First-principles data

At the DFT-r2SCAN level, an In atom (bonded to 5 O; to 6 O without the defect; 2.57 Å from the defect) at an O vacancy (charge +2; the missing O was bonded to 1 In and 2 Ga; nearest metals Ga at 2.0 Å, In at 2.6 Å, Zn at 2.8 Å, Ga at 2.8 Å and Ga at 3.2 Å) in amorphous InGaZnO4 of low density (5.24 g/cm³) (remark: not checked against measurements; a learned potential made the glass; includes a lasting rearrangement of the glass; without the cell's charged background, about 0.2 eV higher per unit of positive charge; with the core hole its sign may differ) shows an initial-state ΔBE(In 1s) vs. the In mean in the defect-free film of -0.03 eV and an In 1s binding energy shift without final-state effects, relative to the same atom in the absence of the defect of 0.19 eV. At the DFT-r2SCAN level, an O atom (bonded to 4 Zn; 3.98 Å from the defect) at interstitial H (charge -1; as a hydroxyl; nearest metals Zn at 2.5 Å, Zn at 2.5 Å, Zn at 2.6 Å, Zn at 2.7 Å and In at 2.9 Å) in indium zinc oxide (amorphous, 1 In per 5 Zn) (remark: not checked against measurements; a learned potential made the glass; it may ionize in a larger cell; metals trap two of the electrons, and in HSE06 such forms are almost never as stable as charge +1; includes a lasting rearrangement of the glass; without the cell's charged background, about 0.2 eV higher per unit of positive charge; with the core hole its sign may differ) shows an initial-state ΔBE(O 1s) vs. the O mean in the defect-free film of -0.01 eV and an O 1s binding energy shift without final-state effects, relative to the same atom in the absence of the defect of -0.03 eV. According to DFT-r2SCAN, a Zn atom (bonded to 4 O; 2.63 Å from the defect) at interstitial H (charge -1; as a hydroxyl; nearest metals Zn at 2.6 Å, In at 2.7 Å, Ga at 2.8 Å, Zn at 2.8 Å and In at 2.8 Å) in a-In–Ga–Zn–O with cation ratio In:Ga:Zn = 5:1:6 (remark: such values missed their lab check; a learned potential made the glass; it may ionize in a larger cell; metals trap two of the electrons, and in HSE06 such forms are almost never as stable as charge +1) has a ⁶⁷Zn NMR quadrupolar coupling parameter C_Q of 16.8 MHz and an asymmetry parameter of the nuclear quadrupole interaction of 0.77. According to ωB97X-D3(BJ), the product complex of the gas-phase ligand exchange TaF5 + SiCl(CH3)3 → TaClF4 + SiF(CH3)3 (singlet) has a d(Si–F) for the bond formed by the reaction of 1.70 Å and a Si-F MBO (bond formed on reaction) of 0.73. At the harmonic transition-state theory on r2SCAN+rVV10//rev-vdW-DF2 level, HCOOH* dissociation to HCOO* + H* on Cl/Rh(211) with 5.6 Cl atoms/nm² (1.07 nm² cell) (remark: the same calculation in rev-vdW-DF2 missed its lab check on clean surfaces' barriers; any barrier to entering the layer is left out; the slab's lower magnetic state isn't used) shows a log10 γ (reaction probability per gas-phase collision with the surface, no blocking by the layer, 300 °C) of -0.6. At the HSE06-D3//r2SCAN+rVV10 level, NF3 adsorbed on aminated monoclinic HfO2(001), with 3.8 bridging NH2 and 3.8 bridging OH per nm² (coverage 0.95 per nm², intact) (remark: not checked against measurements; the surface is metastable, as it has a lower form; at best metastable, as a reacted form is lower in r2SCAN+rVV10) shows an adsorption energy E_ads (negative = exothermic) of -0.24 eV. At the DFT-HSE06 level, Mn in an interstitial position in silicon carbodiimide nitride [#41] shows a d_min(Mn–N), q = +2 of 2.15 Å, a d_min(Mn–N), q = +1 of 2.02 Å, a d_min(Mn–N), q = 0 of 2.03 Å, a d_min(Mn–C), q = -1 of 1.96 Å and a d_min(Mn–C), q = -2 of 1.94 Å. According to PBEsol on HSE06 geometries, substitutional Co on the La site in hexagonal lanthanum(III) oxide (charge +2, spin 3, about Cs symmetry, nucleus: Co with 4 O at 1.79 to 1.84 Å, part of the defect and with the most spin) (remark: a lower, rearranged state exists; not a gapped ground state in this method) has a Voronoi spin population of the atom of 3.009 electrons. At the ωB97M-V/SMD//B3LYP-D4 with no outer waters level, the aqueous conversion of [TeF3(OH)2]⁻ (distorted square pyramidal, singlet) to [TeOF3]⁻ (seesaw, singlet) (balanced by liquid water) (remark: not checked against measurements) shows a standard Gibbs energy change at 25 °C of 2.2 kJ/mol. According to DFT-PBEsol, the band of the rock of CH3 bonded to In (mixed with the motion of the slab's own bonds; 3 modes per cell) at the reacting site after the step O-SiMe3* + InMe3 → O-InMe2* + SiMe4 (earlier: SiMe3(NMe2) binds at O-H and loses NMe2 as HNMe2) on α-cristobalite SiO2(101) with a single-silanol density of 4.9 nm⁻² (1.6 nm² cell) (remark: such values missed their lab check in r2SCAN+rVV10; another conformer than in r2SCAN+rVV10; the product may have lower forms; less sure, as it couples to atoms that were held) has an intensity-weighted centroid of the harmonic frequencies of 719 cm^-1. According to DFT-HSE06, substitutional Si on the Al site paired with substitutional Zn on the Al site in aluminium nitride (charge +1, spin 1/2, about C1 symmetry, nucleus: Al with 4 N at 1.87 to 1.91 Å, 1.91 Å from the atom with the most spin) (remark: the isotropic part lacks core polarization) has a ²⁷Al isotropic hyperfine coupling constant of -23.0 MHz and an axial part b of the aluminum-27 hyperfine interaction (A∥ = A_iso + 2b) of 0.88 MHz. According to DFT-PBEsol, randomly placed Ti atoms on Al sites in aluminium [#225] (12.0 per 100 lattice sites) has a density of states at the Fermi level of 0.51 states/(eV atom). At the PBEsol ΔSCF on r2SCAN+rVV10 geometries level, a Cl atom (bonded to Ta; 4.2 Å above the adsorbate-free surface's top heavy atom) of intact adsorbed TaCl5 on bare anatase TiO2(101) (coverage 0.86 per nm²) (remark: its lab check passed, but had no case like this) shows a Cl 2p3/2 BE (vs. E_vac of the adsorbate-free surface, one-point calibration to experiment) of 203.83 eV. At the r2SCAN+rVV10//rev-vdW-DF2 level, CH3CH(CH3)OH* → CH3CH(CH3)O* + H* on Ru(0001) at a p-cymene precoverage of 0.6 nm⁻² (1.59 nm² cell, cymene: p-cymene) (remark: the same calculation in rev-vdW-DF2 missed its lab check on clean surfaces' barriers) shows an activation energy (Ea) relative to the adsorbed reactant state of 0.70 eV. According to LAK on r2SCAN geometries, an O atom (bonded to 3 In and 1 Zn; 3.64 Å from the defect) at an O vacancy (charge +2; the missing O was bonded to 3 In and 1 Zn; nearest metals In at 2.2 Å, Zn at 2.4 Å, In at 2.4 Å, In at 2.5 Å and Zn at 2.8 Å) in a-In–Ga–Zn–O with cation ratio In:Ga:Zn = 2:1:3 (remark: such values missed their lab check; a learned potential made the glass) has a ¹⁷O C_Q of 2.71 MHz. According to ωB97M-V/SMD//B3LYP-D4, neutral Ga–N bond hydrolysis in GaCl2(H2O)–NHGa(OH)2(H2O) (GaN cluster model) in water (3 further explicit waters, in pure water, hydrolysis) (remark: this method missed its lab check; includes the metal's uptake of water; the metal may hold too few waters; forms with a further bridge, which can be much lower, were left out) has a Gibbs free energy of the reactant complex relative to the separated reactants at 25 °C of 4.2 kJ/mol, a G(TS) − ΣG(isolated reactants) for Ga–N bond cleavage at 25 °C of 51.8 kJ/mol and a ΔG(separated reactants → product complex) at 25 °C of -20.9 kJ/mol. According to HSE06 ΔSCF on r2SCAN geometries, an In atom (neighbours O at 2.13, 2.13, 2.16, 2.19, 2.25 and 2.29 Å; nearest metal Ga at 3.08 Å) in indium gallium oxide (amorphous, 2 In per 1 Ga) (defect-free, quenched sample 6) (remark: not checked against measurements; a learned potential made the glass) has an In 3d core-level binding energy shift relative to the In average in the defect-free film of -0.29 eV. At the RPBE on r2SCAN geometries level, Cd in an interstitial position in zirconium mononitride [#225] (remark: not checked against measurements; it pushes an atom of N off its site) shows a dissolution energy of Cd, referenced to bulk Cd of 11.23 eV. According to RPBE at r2SCAN's lattice, substitutional Cu on the Zn site paired with Li in an interstitial position in zinc(II) oxide (charge 0, Cs symmetry) has a mean Li–O distance (defect Li to 2 O neighbours) of 1.843 Å. According to DFT-HSE06, Be/Hf co-substituted wurtzite GaN with cation-site fractions of 4.17% Be and 4.17% Hf (stress-free, one quasi-random Ga44Be2Hf2N48 cell) (remark: not checked against measurements) has an a of 3.188 Å and a c-axis lattice parameter of 5.166 Å. According to HISS, O on N's site with added H near the interface of Al2O3 on GaN(0001) (0.9 Å into the GaN from interface 1, the Ga face, (0001), of GaN against Al2O3) (remark: one site in one model; shallow levels aren't counted) has a most stable defect charge state with the Fermi energy at the valence-band maximum of GaN of 2 e and a lowest-energy charge state with the Fermi level at the GaN CBM of 0.00 e. At the r2SCAN on r2SCAN+rVV10 geometries level, a C atom (bonded to 3 H and C; one of 9 alike) of intact adsorbed Ta(NtBu)(NEt2)3 on bare β-Si3N4(0001) (coverage 0.67 per nm²) (remark: the surface is metastable, as it has a lower form) shows a Q_Bader of C (ground state) of -0.01 e, a net Bader charge of the core-ionized carbon atom, core-hole charge included of -1.15 e, a ΔN_Bader of the adsorbate (core-hole state minus ground state, overestimates charge transfer) of 0.13 and a spread of the C 1s initial-state shifts across like atoms (highest minus lowest) of 0.70 eV. According to r2SCAN+rVV10, a shorted capacitor of polar (Pca21) Hf0.5Zr0.5O2 (001) on Ti-ended TiN(111) and under Ir(111) (8 cation planes thick, ordered alloy, rock-salt TiN and fcc Ir strained to fit the film, abrupt single-domain model, polarization counted from cubic fluorite, polarized away from the top interface, planes counted from the interface that the polarization points away from) (remark: not checked against measurements; the top electrode is strained by up to 6.9%; the film became distorted at an interface) has a layer-resolved density of states at EF for cation layer 7 of 0.033 per eV per cation and a layer-resolved density of states at EF for cation layer 8 of 0.28 per eV per cation. At the HSE06 (partly with r2SCAN force constants) + T-matrix and Boltzmann transport level, substitutional Sb on the Zn site in zinc telluride (charge +1, no free-carrier scattering, 1e20 defects/cm³) (remark: the same calculation in r2SCAN missed its lab check on dopants that give free carriers; from a small supercell, whose images affect the defect strongly) shows a lattice thermal conductivity κL at 300 K in the mass-only approximation for defect scattering of 16.1 W/(m·K).